DFT results

[HSE06] Ga-site W with added H close to the a-SiO2/a-InGaZnO4 interface, depth in a-InGaZnO4 = 2.7 Å, relative to interface 1 (remark: one site in one model; one charge is only metastable; the glass itself may hold the carrier; the passivant doesn't stay bonded at the defect; includes a wider rearrangement of the stack; an unsure charge correction; its depth differs with its charge; this method missed its lab check): E_t − E_v (+4/+2), a-InGaZnO4 = 3.25 eV, E_t − E_v (+4/+1), a-InGaZnO4 = 3.09 eV